{"compound": "Ti5Ge4", "space_group": "Pnma", "system": "neutral point defect V_Ge", "method": "DFT-r2SCAN", "vacancy formation energy of the most electronegative element [eV]": 2.80, "total magnetic moment change ΔM upon vacancy formation [μ_B]": 0.00}
{"compound": "Pt4B3(100)", "space_group": "C2/c", "method": "DFT-r2SCAN", "surface formation energy [J m-2]": 1.18}